First-principles data

compound  symmetry  system  method  remark  result
tetragonal MgCdSi2As4  No. 82  electrons  r²SCAN with spin–orbit coupling  -  Seebeck coefficient at 900 K (doping 1e+18 per cm³) -609 μV/K; Seebeck coefficient at 900 K (doping 1e+19 per cm³) -415 μV/K; Seebeck coefficient at 900 K (doping 1e+20 per cm³) -244 μV/K; Seebeck coefficient at 900 K (doping 1e+21 per cm³) -115 μV/K
elpasolite Cs2NaErF6  -  electrons  r²SCAN with spin–orbit coupling  -  Seebeck coefficient at 900 K (doping 1e+18 per cm³) -536 μV/K; Seebeck coefficient at 900 K (doping 1e+19 per cm³) -339 μV/K; Seebeck coefficient at 900 K (doping 1e+20 per cm³) -157 μV/K
rhombohedral Ba2MgB6O12  No. 148  electrons  HSE06 with spin–orbit coupling  -  Seebeck coefficient at 900 K (doping 1e+18 per cm³) -571 μV/K; Seebeck coefficient at 900 K (doping 1e+19 per cm³) -374 μV/K; Seebeck coefficient at 900 K (doping 1e+20 per cm³) -192 μV/K; Seebeck coefficient at 900 K (doping 1e+21 per cm³) -93 μV/K
tetragonal Cd2OSe  No. 122  electrons  HSE06 with spin–orbit coupling  -  Seebeck coefficient at 900 K (doping 1e+18 per cm³) -350 μV/K; Seebeck coefficient at 900 K (doping 1e+19 per cm³) -180 μV/K; Seebeck coefficient at 900 K (doping 1e+20 per cm³) -63 μV/K
trigonal SrGaGeH  No. 156  electrons  r²SCAN with spin–orbit coupling  The undoped crystal's own electrons and holes change the coefficient by 10 μV/K or more up to 10¹⁸ per cm³ at 900 K, and the second set's often at heavier doping and lower temperature too. Those values hang on the gap, and on giving electrons and holes the same relaxation time. r2SCAN usually makes a gap too narrow. HSE06 gives these bands a gap of 0.97 eV  Seebeck coefficient at 900 K (doping 1e+18 per cm³) -467 μV/K; Seebeck coefficient at 900 K (doping 1e+19 per cm³) -445 μV/K; Seebeck coefficient at 900 K (doping 1e+20 per cm³) -254 μV/K; Seebeck coefficient at 900 K (doping 1e+21 per cm³) -99 μV/K
trigonal SrGeWO6  No. 149  holes  r²SCAN with spin–orbit coupling  The holes are so heavy that they may hop rather than move in bands, which the calculation assumes  Seebeck coefficient at 900 K (doping 1e+18 per cm³) 907 μV/K; Seebeck coefficient at 900 K (doping 1e+19 per cm³) 709 μV/K; Seebeck coefficient at 900 K (doping 1e+20 per cm³) 510 μV/K; Seebeck coefficient at 900 K (doping 1e+21 per cm³) 313 μV/K
C18H15AgN4O4  P-1  holes  r²SCAN with spin–orbit coupling  The holes are so heavy that they may hop rather than move in bands, which the calculation assumes  Seebeck coefficient at 900 K (doping 1e+18 per cm³) 728 μV/K; Seebeck coefficient at 900 K (doping 1e+19 per cm³) 529 μV/K; Seebeck coefficient at 900 K (doping 1e+20 per cm³) 329 μV/K; Seebeck coefficient at 900 K (doping 1e+21 per cm³) 115 μV/K
Mg3Hf2ZrN6  C2/m  holes  HSE06 with spin–orbit coupling  -  Seebeck coefficient at 900 K (doping 1e+18 per cm³) 750 μV/K; Seebeck coefficient at 900 K (doping 1e+19 per cm³) 552 μV/K; Seebeck coefficient at 900 K (doping 1e+20 per cm³) 356 μV/K; Seebeck coefficient at 900 K (doping 1e+21 per cm³) 173 μV/K
Li2Si  R-3m  holes  r²SCAN with spin–orbit coupling  The undoped crystal's own electrons and holes change the coefficient by 10 μV/K or more up to 10²¹ per cm³ at 300 K, up to 10²¹ at 600 K and up to 10²¹ at 900 K, and the second set's often at heavier doping and lower temperature too. Those values, of which some even have their sign reversed, hang on the overlap, and on giving electrons and holes the same relaxation time. r2SCAN can close a real gap. HSE06 gives these bands no gap  Seebeck coefficient at 900 K (doping 1e+18 per cm³) -8 μV/K; Seebeck coefficient at 900 K (doping 1e+19 per cm³) -8 μV/K; Seebeck coefficient at 900 K (doping 1e+20 per cm³) -8 μV/K; Seebeck coefficient at 900 K (doping 1e+21 per cm³) -9 μV/K
hexagonal boron nitride  -  holes  r²SCAN with spin–orbit coupling  -  Seebeck coefficient at 900 K (doping 1e+18 per cm³) 804 μV/K; Seebeck coefficient at 900 K (doping 1e+19 per cm³) 606 μV/K; Seebeck coefficient at 900 K (doping 1e+20 per cm³) 408 μV/K; Seebeck coefficient at 900 K (doping 1e+21 per cm³) 210 μV/K
triclinic Sr2Sn(Se4)(OH)6·6H2O  No. 2  holes  HSE06 with spin–orbit coupling  -  Seebeck coefficient at 900 K (doping 1e+18 per cm³) 718 μV/K; Seebeck coefficient at 900 K (doping 1e+19 per cm³) 532 μV/K; Seebeck coefficient at 900 K (doping 1e+20 per cm³) 333 μV/K; Seebeck coefficient at 900 K (doping 1e+21 per cm³) 127 μV/K
trigonal cadmium hexacyanoruthenate(II)  No. 162  holes  HSE06 with spin–orbit coupling  -  Seebeck coefficient at 900 K (doping 1e+18 per cm³) 788 μV/K; Seebeck coefficient at 900 K (doping 1e+19 per cm³) 590 μV/K; Seebeck coefficient at 900 K (doping 1e+20 per cm³) 392 μV/K; Seebeck coefficient at 900 K (doping 1e+21 per cm³) 204 μV/K